- Cs₂NaLaF₆ in Fm3̄m, #225: PET-MAD-S 1.6 (machine-learned potential) frequency of the lowest Γ-point optical mode (negative values denote imaginary frequencies) 42.34 cm⁻¹